* nickeline (NiAs) in P6$_{3}$/mmc, spin-orbit: if heavy: r²SCAN r2SCAN resistivity of a square wire of width 8 nm at 300 K, including any spin-orbit correction 25.9 uOhm cm
* WC-type MoN: r²SCAN density 9.06 g/cm3, energy of cohesion 5.62 eV atom⁻¹, density of states at the Fermi level 0.53 per eV per atom; vs lab value: MoN (hexagonal): density = 9.18 g/cm³ (theoretical (full) density)